Calculations on tetragonal (P42/nmc) HfO2 with Y on 12.5% of the cation sites and compensating vacancies on 3.12% of the O sites, with the dopants filling adjacent cation planes in turn, normal to the polar phase's a axis (stress-free, Hf28Y4O62 cell) with DFT (PBEsol) (remark: the same calculation in r2SCAN+rVV10 missed its lab check; the tetragonal cell is distorted, and is tetragonal only on average) yield a total energy difference with respect to the polar Pca2_1 polymorph of -19.3 meV per formula unit. With DFT-LDA, we obtain for antipolar orthorhombic (Pbca) ZrO2 with Ce on 6.25% of the cation sites, with the dopants filling adjacent cation planes in turn, normal to the polar phase's c axis (stress-free, Zr30Ce2O64 cell) (remark: not checked against measurements) a total energy difference with respect to the polar Pca2_1 polymorph of -10.4 meV per formula unit. Calculations on antipolar o-HfO2 (Pbca) doped with 12.5 cat.% Nb and with N on 6.25% of the anion sites (stress-free, one quasi-random Hf28Nb4O60N4 cell) with DFT (PBEsol) (remark: not checked against measurements) yield a total energy difference with respect to the polar Pca2_1 polymorph of -2.9 meV per formula unit. With HSE06 on r2SCAN+rVV10 geometries, we obtain for antipolar Pbca-ZrO2 with 6.25% of the host cations replaced by boron and 1.56% of the oxygen sites left vacant to compensate (stress-free, one quasi-random Zr30B2O63 cell) (remark: not checked against measurements) a total energy difference with respect to the polar Pca2_1 polymorph of -2.0 meV per formula unit. Calculations on charge-compensated Yb-doped tetragonal Hf0.5Zr0.5O2 (P42/nmc) with Yb on 6.25% of cation sites and vacancies on 1.56% of O sites (stress-free, one quasi-random Hf15Zr15Yb2O63 cell) with r2SCAN meta-GGA (remark: the same calculation in r2SCAN+rVV10 missed its lab check) yield a total energy difference with respect to the polar Pca2_1 polymorph of 27.1 meV per formula unit. With HSE06 on r2SCAN+rVV10 geometries, we obtain for Ge-doped m-Hf0.25Zr0.75O2 (P21/c), 6.25 cat% Ge (stress-free, one quasi-random Zr23Hf7Ge2O64 cell) (remark: not checked against measurements) a total energy difference with respect to the polar Pca2_1 polymorph of -58.4 meV per formula unit. Calculations on Hf0.5Zr0.5O2 in the tetragonal P42/nmc structure with V replacing 6.25% of the cations and N replacing 3.12% of the anions (stress-free, one quasi-random Hf15Zr15V2O62N2 cell) with r2SCAN meta-GGA (remark: the same calculation in r2SCAN+rVV10 missed its lab check) yield a total energy difference with respect to the polar Pca2_1 polymorph of 24.2 meV per formula unit. With DFT (PBEsol), we obtain for non-polar orthorhombic (Pbcn) Hf0.5Zr0.5O2 with Sc on 6.25% of the cation sites and compensating vacancies on 1.56% of the O sites (stress-free, one quasi-random Hf15Zr15Sc2O63 cell) (remark: not checked against measurements) a total energy difference with respect to the polar Pca2_1 polymorph of 100.3 meV per formula unit. Calculations on Sn:HfO2 in the antipolar Pbca phase, 3.12 cation% Sn (stress-free, one quasi-random Hf31SnO64 cell) with HSE06 on r2SCAN+rVV10 geometries (remark: not checked against measurements) yield a total energy difference with respect to the polar Pca2_1 polymorph of -12.3 meV per formula unit. Calculations on antipolar o-ZrO2 (Pbca) with 3.12% of cation sites occupied by Ga and 3.12% by Ta (stress-free, one quasi-random Zr30GaTaO64 cell) with DFT-LDA (remark: not checked against measurements) yield a total energy difference with respect to the polar Pca2_1 polymorph of -10.1 meV per formula unit. Calculations on t-phase ZrO2 (space group P42/nmc) with 18.8 cation% Ce (stress-free, one quasi-random Zr26Ce6O64 cell) with r2SCAN+rVV10 (remark: this method missed its lab check) yield a total energy difference with respect to the polar Pca2_1 polymorph of -7.9 meV per formula unit. With DFT-LDA, we obtain for monoclinic P21/c HfO2 with 6.25% Sc substitution on the cation sublattice and, on the O sublattice, 1.56% charge-compensating plus 3.12% uncompensated vacancies (stress-free, one quasi-random Hf30Sc2O61 cell) (remark: not checked against measurements) a total energy difference with respect to the polar Pca2_1 polymorph of -37.6 meV per formula unit.